Simulation summary

Measurements on Y(IO3)3 (phase not stated) find a density of 5.26 g/cm³ (calculated X-ray density). Calculations on Y(IO$_3$)$_3$ (P2$_1$/c) with r²SCAN yield a shear modulus μ of 24.4 GPa, an E-modulus of 56.7 GPa, a Poisson's ratio of 0.16, a ρ of 5.15 g/cc, a bulk modulus −V(∂P/∂V) of 25.7 GPa and an A^U of 0.80.
Calculations on SrZn$_2$Al$_2$ (I4/mmm) with r²SCAN yield a shear modulus μ of 45.4 GPa, an E-modulus of 110 GPa, a Poisson's ratio of 0.21, a ρ of 4.45 g/cc, a bulk modulus −V(∂P/∂V) of 62.6 GPa and an A^U of 0.35.